DFT results

Si_2O≡Si• dangling bond with added SH, near the HfO<sub>2</sub>/Si(001) interface, 0.6 Å into the Si from interface 2, the lower (001) face of Si against HfO2; HISS (remark: one site in one model; the site was built around H, so may be tight; a lower structure may be missing; the passivant also bonds to other atoms; not checked against measurements); binding energy with respect to a gas-phase SH radical, positive when bound, with charge q = 0 before and after 3.32 eV; SH removal energy to a free SH radical with E<sub>F</sub> at the silicon valence-band maximum 2.85 eV; binding energy (positive if bound) relative to a free SH radical, Fermi level at mid-gap of Si 3.32 eV; E<sub>b</sub> (>0 bound, free SH radical reference) with E<sub>F</sub> at the CBM of Si 3.25 eV